Simulation summary

1. BaZn2Bi2 in I4/mmm: BEEF-vdW D(E) averaged from about 0.2 eV below to about 0.2 eV above E_F 0.273 states/eV per atom
2. SrMgAg₂In₂ in P-3m1, #164, +0.5% biaxial strain in the (0001) plane: HSE06 D(E) averaged from about 0.2 eV below to about 0.2 eV above E_F 0.373 states/eV per atom, energy relative to the unstrained structure 0.506 meV atom⁻¹, direction-averaged in-plane stress σ_ip (positive for tension) 0.625 GPa
3. TiReAs₂ in Pmc2₁, #26: WC D(E) averaged from about 0.2 eV below to about 0.2 eV above E_F 0.544 states/eV per atom
4. NiCu₃Al in I4mm, #107, at 7.5 GPa: vdW-DF-cx D(E) averaged from about 0.2 eV below to about 0.2 eV above E_F 0.420 states/eV per atom
5. AuCuIn₂Pb₄ in P3m1, #156: BEEF-vdW (remark: doubtful) D(E) averaged from about 0.2 eV below to about 0.2 eV above E_F 0.481 states/eV per atom
6. Ni2AuSn4 in R-3m, at 4 GPa: BLYP D(E) averaged from about 0.2 eV below to about 0.2 eV above E_F 0.366 states/eV per atom
7. Ni₂Cu₃ in Immm, #71, -1% biaxial strain in the (100) plane: HISS (remark: doubtful: the cells may be in different spin or electronic states, so their differences needn't come from the stated change) D(E) averaged from about 0.2 eV below to about 0.2 eV above E_F 0.254 states/eV per atom, electron spin polarization in an energy window around E_F -19.98 %, largest atomic spin magnetic moment 0.960 μB, energy relative to the unstrained structure 41.45 meV atom⁻¹
8. ZrCu₂Pb in P6₃/mmc, #194, on the lattice of ZrCu2Sn: HSE06 D(E) averaged from about 0.2 eV below to about 0.2 eV above E_F 0.127 states/eV per atom